DFT results

| crystal | case | theory | remark | QCC C_Q for Zn-67 [MHz] |
|---|---|---|---|---|
| amorphous InGaZnO4 | Zn atom (bonded to 4 O; 3.62 Å from the defect) at interstitial H (charge -1; as H on metal; nearest metals Zn at 1.6 Å, Ga at 1.8 Å, Ga at 2.7 Å, In at 3.1 Å and Ga at 3.3 Å) | LAK on r2SCAN geometries | such values missed their lab check; a learned potential made the glass; usually not the lowest form at this charge | 27.9 |